First-principles data

LDA predicts that a (11$\bar{2}$0) slab of CuPbF$_{6}$ (copper lead fluoride) [R$\bar{3}$] (10.8-Å-thick slab) (remark: doubtful: a missing or small moment may come from starting with too little spin, or none) has an electron work function of 8.4 eV.
r2SCAN predicts that a neutral O monovacancy ($\mathrm{V_{O}}$) in Ir$_{2}$InO$_{6}$ (iridium indium oxide) [P$\bar{3}$1m] (simulation box of 27 atoms) (remark: doubtful) has a density of states within about 0.4 eV of the Fermi energy of 0.445 states/eV per atom, a total spin moment per cell of 4.657 Bohr magnetons and a maximum local spin moment of 0.521 Bohr magnetons.
HSE06 gives a neutral Ga-on-P antisite in Ga4Al2PAs5 [R3] (48-atom cell) (remark: doubtful) a total spin moment per cell of 2 Bohr magnetons.
HSEsol gives Ni replacing Mn ($\mathrm{Ni_{Mn}}$) in MnRh$_{2}$Ga intermetallic [Fm$\bar{3}$m] (25% Ni doping) a density of states within about 0.4 eV of the Fermi energy of 0.206 states/eV per atom, an electron spin polarization in an energy window around E$_{F}$ of 17.11 %, a total spin moment per cell of 16.17 Bohr magnetons and a maximum local spin moment of 4.123 Bohr magnetons.
HSE06 gives a Zn$_{2}$Mg$_{2}$S$_{3}$Te(010) slab [Cm] (8.0-Å-thick slab) a theoretical minimum direct band gap of 3.550 eV.
rVV10 gives neutral Te on the Sn site ($\mathrm{Te_{Sn}}$) in SnHfSe$_{2}$Te$_{2}$ [P$\bar{3}$m1] (simulation box of 24 atoms) a density of states within about 0.4 eV of the Fermi energy of 0.230 states/eV per atom.
LDA gives Bi replacing Ba ($\mathrm{Bi_{Ba}}$) (site 3 of 3) in Ba$_{4}$Ta$_{2}$O$_{9}$ (barium tantalum oxide) [P6$_{3}$/m] (1 of 8 replaced) (remark: doubtful: it includes the strain energy of another functional's geometry) a ΔE$_{sub}$ of 5.4 eV.
optPBE-vdW predicts that a (001) slab of PdNi$_{4}$Cu$_{4}$ intermetallic [I4/mmm] (7.1-Å-thick slab) has a density of states within about 0.2 eV of the Fermi energy of 1.133 states/eV per atom and a maximum local spin moment of 0.533 Bohr magnetons.